Simulation summary

transition-state theory on rev-vdW-DF2//r²SCAN+rVV10 (no better than guessing on published processes) gives the initial uptake of bis(ethylcyclopentadienyl)ruthenium after the inhibitor acetylacetone (enol) (100 Pa; a full layer wherever it stays) on bare Ru(0001) vs. methylated a-SiO2 as a SiOCH model (2.8 nm⁻² Si-CH3, 1.4 nm⁻² OH) (precursor pressure of 10 Pa) (remark: this method missed its lab check on sticking probabilities; first steps on ideal surfaces, not a film's selectivity; one patch of a glass that a learned potential made; the limits are for a further step that takes 1 s or no time; the slab may have a lower form; this approach missed its lab check on selectivity; uptake on Ru(0001) is rough; uptake on SiOCH may be too high) a lower limit of log10 of the uptake rate on Ru(0001) over that on SiOCH (150 °C) of 13.7 and a upper limit of log10 of the uptake rate on Ru(0001) over that on SiOCH (150 °C) of 16.7.